Calculated properties

Ti6Sn2Si [P-62m, hexagonal] by DFT-r2SCAN -> stiffness coefficient c11 215 GPa, stiffness coefficient c12 82.8 GPa, stiffness coefficient c13 90.4 GPa, stiffness coefficient c33 149 GPa, stiffness coefficient c44 77.2 GPa
CsY(NH2)4 [C2/c] by r2SCAN shifted to the HSE06 gap -> refractive index n at 40° from [100] (λ = 589 nm) 1.65, index of refraction at 589 nm for light polarized 18° from the c-axis 1.68, refractive index for 589 nm light polarised parallel to the b-axis 1.69